{"compound": "Pb4ZnS4Se", "space_group": "No. 1", "method": "B1WC", "theoretical bandgap energy [eV]": 1.62}
{"compound": "Ag3Mg5", "space_group": "No. 65", "method": "DFT (LDA)", "theoretical bandgap energy [eV]": 0.00}
{"compound": "WNb", "space_group": "Cmme", "method": "SCAN", "theoretical bandgap energy [eV]": 0.00}
{"compound": "MnCo2InN", "space_group": "P4/mmm", "system": "+0.8% uniaxial strain along [001]", "method": "PBEsol+DMFT", "theoretical bandgap energy [eV]": 0.00}
{"compound": "Sc2TlRbTe4", "space_group": "No. 187", "method": "rSCAN", "theoretical bandgap energy [eV]": 0.91}
{"compound": "BrI", "space_group": "No. 63", "method": "HSE06+D3", "theoretical bandgap energy [eV]": 2.23}
{"compound": "Hf3BN2", "space_group": "Immm", "method": "DFT-HSE06", "theoretical bandgap energy [eV]": 0.00}
{"compound": "MoW2C", "space_group": "Cmcm", "method": "PBEsol+DMFT", "theoretical bandgap energy [eV]": 0.00}